HSE gives Ba3Sr3Bi2N2 (P63/mmc) a formation energy of -0.91 eV atom⁻¹.